tetragonal WSi2 in I4/mmm, no. 139 by the RPA on formation and cohesion (on r2SCAN's orbitals) -> cohesive energy E_coh from ACFDT-RPA 6.07 eV per atom, E_f (RPA) -0.288 eV per atom [experiment: formation enthalpy = -22 kcal/mol (C11 tetragonal)]
Sc2Fe3Al(10-12) in P6_3/mmc, no. 194 by DFT (r2SCAN) -> specific surface energy 1.9 J/m^2
MnCo5Zn4 in P4/mmm by DFT (r2SCAN) -> bulk elastic modulus 142 GPa
FeV2O6 in C2/c, no. 15 by r2SCAN+U -> magnetic moment 0.0 μ_B/atom
Heusler Ni2FeSi in Fm-3m, no. 225 by DFT (r2SCAN) -> magnetic moment 0.0 μ_B/atom
ordered Ta0.5Nb0.5Tc(110) in Fm-3m, no. 225 by DFT (r2SCAN) -> specific surface energy 3.1 J/m^2
TmCu3Ni4O12 in Im-3, no. 204 by DFT (r2SCAN) -> crystal density 7.19 g/cm³, energy above the convex hull of competing phases -4 meV/atom, electronic DOS g(E_F) 0.18 per eV per atom
MnNi2(112) in P4/mmm, no. 123 by DFT (r2SCAN) -> specific surface energy 2.3 J/m^2
NdRhIn2 in Cmcm by DFT (r2SCAN) -> crystal density 8.77 g/cm³, energy above the convex hull of competing phases -25 meV/atom, electronic DOS g(E_F) 0.53 per eV per atom
orthorhombic Y2TiO5 in Pnma by DFT (r2SCAN) -> G 72 GPa, Young's modulus E 185 GPa
AsP in R3m by r2SCAN+rVV10 -> formation enthalpy 0.1 eV per atom
wurtz-stannite AgCd2GaS4(010) by r2SCAN+rVV10 -> specific surface energy 0.5 J/m^2
BaSc2F8 in C2, no. 5 by diffusion Monte Carlo on cohesion (with LDA's fixed nodes, against r2SCAN) -> DMC correction to the cohesive energy 0.00 eV per atom
Sm2FeGe4 in Amm2, no. 38 by DFT (PBEsol) -> G 54 GPa, Young's modulus E 135 GPa
NaNb6Se8 in P-3 by DFT (r2SCAN) -> crystal density 6.53 g/cm³, energy above the convex hull of competing phases 11 meV/atom, crystal binding energy relative to isolated atoms 5.03 eV per atom, electronic DOS g(E_F) 0.16 per eV per atom
Rb2PtAs2 in Cmcm by DFT (r2SCAN) -> magnetic moment 0.0 μ_B/atom
Ca2TaMoO6 in P2_1/c, no. 14 by r2SCAN+U -> formation enthalpy -3.1 eV per atom
YCu4Al2 in Cmmm, no. 65 by the RPA on the volume (on r2SCAN's orbitals) -> RPA atomic volume 15.90 Å³ per atom
Rb2LiVS4 in Fddd, no. 70 by an optimally tuned hybrid (PBE-based, with a spin-orbit correction) -> calculated E_g^dir − E_g (optimally tuned hybrid) 0.00 eV
YTiSi in F-43m, no. 216 by DFT (r2SCAN) -> crystal density 3.97 g/cm³, energy above the convex hull of competing phases 345 meV/atom, crystal binding energy relative to isolated atoms 4.89 eV per atom, electronic DOS g(E_F) 0.40 per eV per atom
KZnAs in P63/mmc by DFT (r2SCAN) -> magnetic moment 0.0 μ_B/atom
C5H10N2F2 in C2/c, no. 15 by hybrid DFT (HSE06) -> calculated band gap E_g 6.8 eV
Y2MnFeO6 in P2_1/c, no. 14 by DFT (r2SCAN) -> average volume per atom 11 Å³ per atom
Ca2GeSiN4 in I-42m, no. 121 by hybrid DFT (HSE06) -> calculated minimum direct band gap 2.70 eV
TiReSi in P-62m by DFT (r2SCAN) -> bulk elastic modulus 238 GPa
Ruddlesden–Popper Sr3Ru2O7 in I4/mmm, no. 139, double counting: following, bands: r2scan, kelvin: 600 by r2SCAN+DMFT at 600 K -> magnetic-ion contribution to the states at the poorer edge of the DMFT gap (0 if there is no gap or a wide band sets it) 0.00 %
KCaP3O9 in P-6c2 by DFT (r2SCAN) -> magnetic moment 0.0 μ_B/atom
NiTiTeO6 in P4_2nm, no. 102 by r2SCAN+U (remark: not an altermagnet) -> degree of spin polarisation of a current flowing in the best direction 0.00 %, largest altermagnetic splitting between spin-up and spin-down bands 0.00 eV, average altermagnetic (AM) splitting of opposite-spin bands 0.000 eV
RuSi2 in Cmce, no. 64, start: r²SCAN by GW (G₀W₀@r2SCAN) -> calculated band gap E_g 1.0 eV
CdGaSbS(11-20) in R3m, no. 160 by DFT (r2SCAN) -> ionization potential (IP) 5.1 eV
MgHgSn2P4 in I-4, no. 82 by DFT (r2SCAN) -> crystal density 4.83 g/cm³, energy above the convex hull of competing phases 36 meV/atom, crystal binding energy relative to isolated atoms 2.99 eV per atom
blossite (Cu2V2O7) by hybrid DFT (HSE06) -> formation enthalpy -1.8 eV per atom